Kr (space group P63/mmc) (at 2 GPa) was studied in LDA, where its cell volume per atom equals 32.0 A^3/atom.

Within r2SCAN, Ga2Se2Te (space group I41md) (+1% biaxial strain in the (100) plane, other dimensions held) (remark: doubtful) is found to have a conduction-band effective mass of 0.42 m₀.

Within WC, AgAlTe2 (silver aluminum telluride) (space group Amm2) is found to have an electronic DOS in a window of about ±0.4 eV centered on the Fermi energy of 0.208 states/eV per atom.

CdPb5SeTe5 (space group P3m1) (-2.4% biaxial strain in the (0001) plane) was studied in SCAN+rVV10, where its calculated electronic band gap equals 0.35 eV.